Simulation summary

Q: What does r2SCAN+U give for KFeOF2 (Cm)?
A: The energy of formation is -2.5 eV per atom.

Task: estimate the PBEsol result for CoRh (Pmma).
Answer: density 11.10 g/cm³ and states at Fermi level 1.20 per eV per atom

Q: What does r2SCAN+U give for Li2Ni3O5 (C2/m)?
A: The net moment is 0.2 μB per atom.

Q: What does r2SCAN give for NaMgVO4 (R-3)?
A: The net moment is 0.0 μB per atom.

Q: What does r2SCAN give for LuYMgCd (F-43m)?
A: The net moment is 0.0 μB per atom.

Task: estimate the r2SCAN result for Li5TaO5 (C2/m).
Answer: calculated band gap 4.3 eV

Task: estimate the HSE06 result for ordered Zr0.5Ti0.5NCl (P21/m).
Answer: calculated band gap 2.2 eV

Task: estimate the r2SCAN+U result for BaNi3O6 (P-31m).
Answer: largest atomic moment 1.63 μB, magnetisation 0.00 T and lead of parallel spins over the best other order -4 meV per magnetic atom